Computed values

an In vacancy near the interface of Al2O3 on In0.5Ga0.5As(110) (2.6 Å into the In0.5Ga0.5As from interface 2, the lower (110) face of In0.5Ga0.5As against Al2O3, at a site bonded to 4 As) was studied in r²SCAN (remark: one site in one model; shallow levels aren't counted; includes a wider rearrangement of the stack; the defect moves or rebonds away from this site), where its stable charge across the gap of In0.5Ga0.5As equals -1 e.

Within r²SCAN, P vacancy near the pseudomorphic In0.5Ga0.5As/InP(001) interface (8.2 Å deep in InP, measured from interface 1, 4-fold coordinated by In) (remark: one site in one model; shallow levels aren't counted) is found to have a stable charge across the gap of In0.5Ga0.5As of 1 e.